Simulation summary

AlNi2Si2 (P-3m1, trigonal) / OFR2 / E_form: -0.42 eV per atom
AuIr2La2 (Immm, orthorhombic) / DFT-PBEsol / E_form: -0.64 eV per atom
C2Ge5PbSi6 (R3m, rhombohedral) / MACE-MPA-0 (machine-learned potential) / E_form: 0.33 eV per atom
Ba4ZnIn (P4/mmm) / optB88-vdW / E_form: -0.29 eV per atom
β-ditantalum hydride (C222, orthorhombic) / SOGGA / E_form: -0.21 eV per atom; vs experiment: Ta2H (phase not stated): formation enthalpy -32.6 kJ/mol (single crystal, 298 K)
C3Ta2Ti3V (P3m1, trigonal) / PET-OMAD-S (machine-learned potential) / E_form: -0.65 eV per atom
HfPt (Pmma, orthorhombic) / DFT-HSE06 / E_form: -1.13 eV per atom; vs experiment: HfPt (phase not stated): formation enthalpy -226.7 kJ/mol (crystal structure not reported)
BBiS4Sr (C2/m, monoclinic) / rev-vdW-DF2 / E_form: -1.06 eV per atom
Cu2Ni2Sn (I4mm, tetragonal) / DFT-r2SCAN / E_form: 0.12 eV per atom
Zr3Nb2TiN6 (P3m1) / MACE-MPA-0 (machine-learned potential) / E_form: -1.48 eV per atom
CN5Nb5Ti (P3m1, trigonal) / DFT-r2SCAN / E_form: -1.21 eV per atom
TaRuNiCu (I-4m2) / DFT-HSE06 (remark: doubtful: it includes the strain energy of another functional's geometry) / E_form: -0.19 eV per atom